AM05 predicts that Sr3Mg2 (P4/mmm) has an energy of formation of -0.08 eV per atom.

MS-PBEl gives NiCu4 (I4/m) (remark: doubtful: it includes the strain energy of another functional's geometry) an energy of formation of 0.02 eV per atom.

SevenNet-l3i5 (machine-learned potential) gives MnCo2Ru3 (Amm2) an energy of formation of 0.09 eV per atom.

DFT (r2SCAN) predicts that GaMn2V (Fm-3m) (remark: doubtful) has an energy of formation of -0.33 eV per atom.

DFT (r2SCAN) predicts that CuNiYMg (F-43m) has an energy of formation of -0.18 eV per atom.

hybrid DFT (HSE06) predicts that Co2Sb3 (R-3c) (remark: doubtful: it includes the strain energy of another functional's geometry) has an energy of formation of 0.03 eV per atom.

DFT (r2SCAN) predicts that Zr2TaTiO8 (C222) has an energy of formation of -3.44 eV per atom.

mBEEF gives TaHf3Sb4 (R3) an energy of formation of -0.47 eV per atom.